Calculated properties

With HSE06 hybrid DFT, we obtain for the (11-20) surface plane of lead hafnate (PbHfO3) in R-3 (film thickness 5.6 Å) an electron affinity of 2.1 eV.

Calculations on La2Au3Al4Ge in P-4m2 with r2SCAN meta-GGA yield a density of states within about 0.4 eV of the Fermi level of 0.378 states/eV per atom.

With r2SCAN meta-GGA, we obtain for CO2Zr6 in P-31m a density of states within about 0.2 eV of the Fermi level of 0.780 states/eV per atom.

Calculations on In3La2SSe5Y in P1 with HSE06 hybrid DFT yield a volume of 30 Å³/atom.

With HSE06 hybrid DFT, we obtain for the (10-11) surface plane of Cr8Ru5 in R-3m (film thickness 7.9 Å) a work function of 4.5 eV.

With r2SCAN meta-GGA, we obtain for ordered In0.5Ga0.5Te0.75S0.25 in Fmm2 a volume of 29 Å³/atom.

Calculations on Mo5Ta4Ti in P4/mmm with PET-OMAD-S (machine-learned potential) yield a bulk modulus of 202 GPa.

With r2SCAN meta-GGA, we obtain for a neutral rhodium-on-iridium antisite defect in Ir4Rh5 in I4/mmm (calculated in a cell of 27 atoms) a mean outward shift of the defect site's first shell of neighbours of 0.005 Å and a largest shift of a host atom of 0.012 Å.

Calculations on a neutral Sb vacancy in Pd5Au2Sb in C2/m (32-atom cell, from the pure elements) with DFT (PBEsol) yield a defect formation energy of 3.2 eV.

With optPBE-vdW, we obtain for manganese incorporated on the tin sublattice in Ca6OSn2 in Fm-3m (1 out of 8) (remark: doubtful) a substitution energy of 4.0 eV.

With DFT-LDA, we obtain for MgRh2W in P4/mmm an elastic constant C13 of 141.8 GPa, an elastic constant C33 of 234.3 GPa, an elastic constant C44 of 130.4 GPa, a Poisson's ratio (Hill average) of 0.268, a longitudinal speed of sound in a polycrystal of 5.292 km/s and a transverse speed of sound in a polycrystal of 2.979 km/s.

With HSE06 hybrid DFT, we obtain for ordered Cd0.2Hg0.8Te in I-4 a calculated widest gap near the Fermi level of 0.212 eV and a calculated gap between filled and empty levels of 0.212 eV. Experimentally, Cd0.2Hg0.8Te (alloy, F-43m) has a band gap of 0.16 eV (298 K, optical absorption).